Computed values

rev-vdW-DF2 predicts that the reaction HCOOH* + Cl* → HCOO* + HCl* on Mo(110) precovered with 8.0 Cl per nm² (1.12 nm² cell) (remark: this method missed its lab check on clean surfaces' barriers; the barrier may be far too high, as the path may not begin at the reactant's lowest pose; the layer rearranges into a higher form than its reference, and a lower one may exist; it binds differently on the clean surface) has an energy of the transition state less that on the clean surface, both relative to the gas of 2.17 eV.

rev-vdW-DF2 predicts that the reaction H2* → 2 H* on Ru(0001) precovered with 0.6 cymene per nm² (1.59 nm² cell, cymene: p-cymene) (remark: this method missed its lab check on clean surfaces' barriers; the clean surface's cell may differ in width) has an energy of the transition state less that on the clean surface, both relative to the gas of 0.02 eV.

rev-vdW-DF2 predicts that the reaction Rh(acac)(cod)* → Rh(cod)* + acac* on Rh(111) precovered with 10.2 H per nm² (1.57 nm² cell, acac: acetylacetonate, cod: 1,5-cyclooctadiene) (remark: this method missed its lab check on clean surfaces' barriers; DFT didn't follow the whole path; the clean surface's value is doubtful) has an energy of the transition state less that on the clean surface, both relative to the gas of 0.36 eV.